Simulation summary

Formula; Symmetry; Theory; Remark; Result; experimental value
C18H26N2O20Yb2; P-1; r²SCAN+rVV10; -; "∂E_g/∂p 0.0 meV/GPa; theoretical hydrostatic deformation potential of the gap (dE_g/dlnV) 0.00 eV; theoretical slope of the minimum direct gap vs. ln(V/V_0) 0.02 eV; B 12.1 GPa"; -
AuScS2; C2/c; r2SCAN meta-GGA; -; "S NQCC (absolute value) 12.2 MHz; highest ν_NQR(S) 6.09 MHz"; -
Pd3InO6; Cmmm; r2SCAN meta-GGA; -; "n(Pd 4d) per atom summed over filled states 8.2; Pd 4d-band center vs. E_F (occupied states) -3.91 eV; n(In 5s) per atom summed over filled states 0.6; In 5s-band center vs. E_F (occupied states) -6.10 eV; n(In 5p) per atom summed over filled states 0.7; In 5p-band center vs. E_F (occupied states) -5.15 eV"; -
Y2Ni2Al; C2/c; r2SCAN meta-GGA; -; average volume per atom 18.7 Å³ per atom; -
Tl3GeTe3; P-1; r²SCAN+rVV10; -; energy separation between the two highest valence bands 0.17 eV; -
KGaH2; Cmcm; HSE06 hybrid DFT; -; "theoretical minimum direct energy gap 1.80 eV; theoretical E_g (with SOC) 1.80 eV"; -
Sr3MgTa2O9; P-3m1; r2SCAN meta-GGA; -; "Bader partial charge averaged over Sr sites 1.64 e; Bader partial charge averaged over Mg sites 1.76 e; Bader partial charge averaged over Ta sites 2.97 e; Bader partial charge averaged over O sites -1.40 e"; -
DL-alanine (C3H7NO2); -; r²SCAN+rVV10; -; formation energy -0.53 eV/atom; -
YMnTe3; P21/m; r²SCAN+rVV10; -; "elastic constant C11 67.1 GPa; elastic constant C12 30.5 GPa; elastic constant C13 37.6 GPa; elastic constant C22 88.5 GPa; elastic constant C23 40.0 GPa; elastic constant C33 109 GPa"; -
Rb2UPuS4; P2/m; r²SCAN+rVV10; -; "μ_0M 0.41 T; spin polarization at the Fermi level 100 %"; -
Ba4Zn3In; Pmm2; r2SCAN meta-GGA; -; "n(Ba 5p) per atom summed over filled states 6.0; Ba 5p-band center vs. E_F (occupied states) -14.37 eV; n(Zn 3d) per atom summed over filled states 10; Zn 3d-band center vs. E_F (occupied states) -7.23 eV; n(In 5s) per atom summed over filled states 1.7; In 5s-band center vs. E_F (occupied states) -5.24 eV"; -
BaIr2In2; I4/mmm; r2SCAN meta-GGA; -; "n(Ba 5p) per atom summed over filled states 5.9; Ba 5p-band center vs. E_F (occupied states) -13.28 eV; n(Ir 5d) per atom summed over filled states 8.2; Ir 5d-band center vs. E_F (occupied states) -2.50 eV; n(In 5s) per atom summed over filled states 1.2; In 5s-band center vs. E_F (occupied states) -5.89 eV"; -
Ti6P2O; C2/m; r2SCAN meta-GGA; -; "V_zz(P) 1.98 ×10²¹ V/m²; P quadrupolar asymmetry parameter η_Q 0.36; V_zz(O) 2.71 ×10²¹ V/m²; O quadrupolar asymmetry parameter η_Q 0.36; O NQCC (absolute value) 1.68 MHz; highest ν_NQR(O) 0.491 MHz"; -
α-Ce(SO4)2·4H2O; -; r²SCAN+rVV10; -; "shear modulus μ 18.1 GPa; elastic modulus 49.1 GPa; Poisson's ratio (μ) 0.35; mass per unit volume 3.00 g/cc; B 45.5 GPa; A_U 4.6"; Ce(SO4)2(H2O)4 (phase not stated): density = 2.892 g/cm³ (298 K, orange form)
Na2Cd3Cl8; C2/m; r²SCAN+rVV10; -; "distance to the convex hull 16 meV atom⁻¹; cohesive energy 2.92 eV/atom; mass per unit volume 3.36 g/cc"; -
ordered Ba0.8Ca0.2F2; I4/m; r2SCAN meta-GGA; -; "Bader partial charge averaged over Ba sites 1.71 e; Bader partial charge averaged over Ca sites 1.72 e; Bader partial charge averaged over F sites -0.86 e"; -
SrLaCuAlO5; Pbcm; r2SCAN meta-GGA; -; mean Cu spin moment together with the spin it induces in its surroundings 0.62 μ_B; -
Y2Co3NiAs4; P-4m2; r2SCAN meta-GGA; -; (ρλ)_max (worst transport axis) 72.3 ×10⁻¹⁶ Ω m²; -
C8H6Br3NO; Pca2_1; r²SCAN+rVV10; -; "n(N 2p) per atom summed over filled states 3.7; DOS-weighted average of E − E_VBM over occupied N 2p states -5.92 eV; n(Br 4p) per atom summed over filled states 5.0; DOS-weighted average of E − E_VBM over occupied Br 4p states -2.28 eV"; -
Y3AsS2; Immm; r2SCAN meta-GGA; -; "imaginary dielectric function ε_2 (interband only) at 0.5 eV 10; imaginary dielectric function ε_2 (interband only) at 0.75 eV 2.9; imaginary dielectric function ε_2 (interband only) at 1 eV 1.3; imaginary dielectric function ε_2 (interband only) at 1.25 eV 0.80; imaginary dielectric function ε_2 (interband only) at 1.5 eV 0.68; imaginary dielectric function ε_2 (interband only) at 2 eV 0.70"; -
SrFeSn3; I4mm; r2SCAN meta-GGA; -; "Sr 4d PDOS at E_F (states/eV/Sr atom) 0.34; Fe 3d PDOS at E_F (states/eV/Fe atom) 1.02; Sn 5s PDOS at E_F (states/eV/Sn atom) 0.060; Sn 5p PDOS at E_F (states/eV/Sn atom) 0.39"; -
CsKCoCl4; P2_1/m; HSE06 hybrid DFT; -; largest absolute integrated magnetization in any Co atomic sphere 2.57 μ_B; -
TiV2Mo; P4/mmm; r2SCAN meta-GGA; -; "n(Ti 3d) per atom summed over filled states 2.9; Ti 3d-band center vs. E_F (occupied states) -1.28 eV; n(V 3d) per atom summed over filled states 3.9; V 3d-band center vs. E_F (occupied states) -1.46 eV; n(Mo 4d) per atom summed over filled states 5.5; Mo 4d-band center vs. E_F (occupied states) -2.24 eV"; -
Ni6GeSb; P4/mmm; r2SCAN meta-GGA; metallic, and in good metals electrons carry most of the heat; "ratio of bulk to shear moduli (K/G) 2.32; speed of sound (longitudinal) 5.72 km/s; speed of sound (transverse waves) 2.99 km/s; average sound velocity 3.35 km/s; T_Debye 438 K; amorphous limit of the lattice thermal conductivity 1.3 W/(m·K)"; -
Ca3La3Pt4; Amm2; r2SCAN meta-GGA; -; "real part of the dielectric function at 633 nm -4.1; dielectric loss factor ε″ at 633 nm wavelength 10"; -
potassium heptafluoroniobate(V); P2_1/c; r2SCAN meta-GGA; -; "n(K 3p) per atom summed over filled states 6.0; DOS-weighted average of E − E_VBM over occupied K 3p states -8.97 eV; n(Nb 4d) per atom summed over filled states 2.1; DOS-weighted average of E − E_VBM over occupied Nb 4d states -3.34 eV; n(F 2p) per atom summed over filled states 5.6; DOS-weighted average of E − E_VBM over occupied F 2p states -1.58 eV"; -
LaNiAgGe2; I-4m2; r2SCAN meta-GGA; -; "La 5d PDOS at E_F (states/eV/La atom) 0.52; La 4f PDOS at E_F (states/eV/La atom) 0.086; Ni 3d PDOS at E_F (states/eV/Ni atom) 0.68; Ag 4d PDOS at E_F (states/eV/Ag atom) 0.078; Ge 4s PDOS at E_F (states/eV/Ge atom) 0.037; Ge 4p PDOS at E_F (states/eV/Ge atom) 0.29"; -
Tl3Mg2ZnF9; P-3m1; r2SCAN meta-GGA; -; average volume per atom 13.7 Å³ per atom; -
C13H13ClN2O; P-1; r²SCAN + spin-orbit coupling; -; E_g (r2SCAN+SOC) 1.89 eV; -
AgPdF4; P2_1/c; HSE06 hybrid DFT; -; largest absolute integrated magnetization in any Pd atomic sphere 0.63 μ_B; -
Sr2TaN3; C2/c; r2SCAN meta-GGA; -; "ratio of bulk to shear moduli (K/G) 1.85; speed of sound (longitudinal) 4.59 km/s; speed of sound (transverse waves) 2.57 km/s; average sound velocity 2.86 km/s; T_Debye 327 K; amorphous limit of the lattice thermal conductivity 0.80 W/(m·K)"; -
Ca2Zn3Sn; Fmmm; r2SCAN meta-GGA; -; "spectral width of the hyperbolic regime 0.00 eV; average interband ε₂ between 800 and 2500 nm 36"; -